Calculations on interstitial C near the SiO2 interfaces with the +c and −c polar faces of 4H-SiC (interface model 3) (d = 4.9 Å into a-SiO2, interface 1 (4H-SiC Si face, (0001)), 1O+1Si bonded at charge +2, 1O+2Si bonded at charge -1) with HISS (remark: one site in one model; a metastable level in HSE06; includes a wider rearrangement of the stack; the same calculation in HSE06 missed its lab check) yield a transition level above valence band of 4H-SiC (+1/0) of 0.57 eV.